Sr6SnO8 (Fm-3m)
functional: r2SCAN
shear modulus G: 55 GPa
Young's modulus of elasticity: 139 GPa

monoclinic C3Ta2Zr (C2/m, no. 12)
functional: r2SCAN
shear modulus G: 218 GPa
Young's modulus of elasticity: 527 GPa

hexagonal Co3GaSc2 (P6_3/mmc, no. 194)
functional: r2SCAN
shear modulus G: 56 GPa
Young's modulus of elasticity: 146 GPa

cubic N7Ti8 (P4_332, no. 212)
functional: PBEsol
shear modulus G: 171 GPa
Young's modulus of elasticity: 421 GPa

CaAl4O7 (Cmcm)
functional: r2SCAN
shear modulus G: 126 GPa
Young's modulus of elasticity: 312 GPa

tetragonal ordered Cd0.5Zn0.5BeTe2 (I-4, no. 82)
functional: r²SCAN+rVV10
shear modulus G: 28 GPa
Young's modulus of elasticity: 71 GPa

trigonal AlCrS4Zn (P3m1, no. 156)
functional: r2SCAN
shear modulus G: 30 GPa
Young's modulus of elasticity: 77 GPa

Mo3SiAs3 (P63/m)
functional: r²SCAN+rVV10
shear modulus G: 55 GPa
Young's modulus of elasticity: 142 GPa